{"compound": "Cs5Cd3F11", "space_group": "P4/mmm", "method": "r2SCAN+rVV10", "formation enthalpy [eV/atom]": -2.81}
{"compound": "LaCu₃S₃", "space_group": "Pnma", "method": "HSE06+D3", "total magnetic moment per atom [μB per atom]": 0.00}
{"compound": "PtReN₂", "space_group": "P6₃/mmc", "system": "(101̄2) face", "method": "DFT (PBEsol)", "work function [eV]": 5.22}
{"compound": "Cu₂WMoO₈", "space_group": "C2/m", "method": "DFT (r2SCAN)", "density [g cm⁻³]": 5.55, "decomposition energy ΔEd (compound minus competing phases) [meV/atom]": 66, "energy of cohesion [eV/atom]": 5.33}
{"compound": "MgNiO₃", "space_group": "R3̄", "method": "hybrid DFT (HSE06)", "calculated band gap [eV]": 3.12}
{"compound": "Ti5N6", "space_group": "Cmcm", "method": "DFT (r2SCAN)", "formation enthalpy [eV/atom]": -1.74}
{"compound": "Ge₂TeS₃", "space_group": "I4̄", "system": "(001) face", "method": "DFT (r2SCAN)", "E_surf [J/m²]": 0.38}
{"compound": "HgCr₂O₇", "space_group": "P2₁", "system": "(001) face, on: cation", "method": "r2SCAN+U", "cation-site H₂O adsorption energy [eV]": -0.59, "cation-site NH₃ adsorption energy [eV]": -0.95, "adsorption energy difference (H₂O minus NH₃) at a metal or metalloid cation site [eV]": 0.36}
{"compound": "La₁₂AgCu₁₁O₃₆", "space_group": "P1̄", "method": "hybrid DFT (HSE06)", "remark": "the magnetic order is undecided", "largest atom-resolved magnetic moment [μ_B]": 0.99, "spontaneous magnetization [T]": 0.00}
{"compound": "InGaS₂", "space_group": "Pmn2₁", "method": "r2SCAN+rVV10", "density [g cm⁻³]": 4.69, "decomposition energy ΔEd (compound minus competing phases) [meV/atom]": 47, "energy of cohesion [eV/atom]": 3.64}
{"compound": "CrZr₃₀TiO₁₅N₃₃", "space_group": "P1", "system": "neutral nitrogen vacancy (VN), N-rich", "method": "DFT (r2SCAN)", "formation energy E_f [eV]": 0.27}
{"compound": "Ba₄Al₆O₁₂(O₂)", "space_group": "Cmc2₁", "method": "DFT (r2SCAN)", "electronic contribution to the dielectric constant from r2SCAN": 2.69}
{"compound": "SrMg3Be4Si8P16", "space_group": "P-4", "method": "LAK", "density [g cm⁻³]": 2.43, "decomposition energy ΔEd (compound minus competing phases) [meV/atom]": 142}
{"compound": "CsSc₅Hf₂Se₆S₆", "space_group": "C2/m", "method": "r2SCAN+rVV10", "density [g cm⁻³]": 4.27, "decomposition energy ΔEd (compound minus competing phases) [meV/atom]": 15, "energy of cohesion [eV/atom]": 5.45}
{"compound": "Cs₈PdI₆", "space_group": "I4/mmm", "method": "r2SCAN+rVV10", "calculated band gap [eV]": 1.51}
{"compound": "HfZnSi", "space_group": "Pnma", "system": "(011) face", "method": "DFT (r2SCAN)", "work function [eV]": 4.57}
{"compound": "MnScN", "space_group": "P4/nmm", "method": "DFT (r2SCAN)", "total magnetic moment per atom [μB per atom]": 0.01}
{"compound": "Ca₇MnTaW₇O₃₂", "space_group": "P1", "method": "r2SCAN+U+rVV10", "calculated band gap [eV]": 1.46}
{"compound": "TaPtAl", "space_group": "P63/mmc", "method": "DFT (r2SCAN)", "total magnetic moment per atom [μB per atom]": 0.00}
{"compound": "TaNbN₂", "space_group": "Pmm2", "system": "(001) face", "method": "RPBE", "Ead of N using RPBE [eV]": -1.23}
{"compound": "Hg₂InGa₂AlS₈", "space_group": "P2", "system": "(100) face", "method": "r2SCAN+rVV10", "remark": "about 0.7 eV less on a face of like energy", "electron affinity χ from a semilocal functional [eV]": 4.91, "semi-local DFT ionization potential (IP) [eV]": 7.09}
{"compound": "Ag₃Be₆O₆(BO₃)", "space_group": "P6̄2m", "method": "hybrid DFT (HSE06)", "calculated SOC-corrected band gap [eV]": 3.17, "density [g cm⁻³]": 5.17, "decomposition energy ΔEd (compound minus competing phases) [meV/atom]": 155}
{"compound": "D024 HfPd3", "space_group": "P63/mmc", "method": "DFT (r2SCAN)", "density [g cm⁻³]": 13.13, "decomposition energy ΔEd (compound minus competing phases) [meV/atom]": -121, "energy of cohesion [eV/atom]": 5.57, "density of states at the Fermi energy [per eV per atom]": 0.15}
{"compound": "HfZrCN", "space_group": "R3m", "method": "DFT (r2SCAN)", "total magnetic moment per atom [μB per atom]": 0.00}
{"compound": "Cu4TiSe4", "space_group": "I-42m", "system": "As on Se's site", "method": "the study of a defect (r2SCAN, against HSE06's band edges)", "E_f(defect) at EF = (EV + EC)/2 for the most favorable chemical potentials [eV]": 0.58}
{"compound": "NiIrP₆", "space_group": "C2/m", "method": "DFT (r2SCAN)", "density [g cm⁻³]": 5.80, "decomposition energy ΔEd (compound minus competing phases) [meV/atom]": 38, "energy of cohesion [eV/atom]": 4.51, "density of states at the Fermi energy [per eV per atom]": 0.35}
{"compound": "MoBe₂", "space_group": "Fd3̄m", "system": "(100) face", "method": "DFT (PBEsol)", "work function [eV]": 4.21}
{"compound": "K2Li6ThTe6", "space_group": "R-3", "method": "r2SCAN+rVV10", "formation enthalpy [eV/atom]": -1.27}
{"compound": "Cs₂Na₂SnSi₁₁As₁₀P₂", "space_group": "P1", "system": "(001) face", "method": "DFT (r2SCAN)", "E_surf [J/m²]": 0.20}
{"compound": "LiCa₃AlAs₂S₂", "space_group": "R3m", "method": "r2SCAN+rVV10", "density [g cm⁻³]": 3.12, "decomposition energy ΔEd (compound minus competing phases) [meV/atom]": 16, "energy of cohesion [eV/atom]": 4.34}
{"compound": "ThAgPO", "space_group": "C2/m", "method": "DFT (r2SCAN)", "density [g cm⁻³]": 8.85, "decomposition energy ΔEd (compound minus competing phases) [meV/atom]": 102, "energy of cohesion [eV/atom]": 5.72}
{"compound": "CdZnSn₂O₆", "space_group": "Ibca", "method": "DFT (r2SCAN)", "calculated band gap [eV]": 1.16}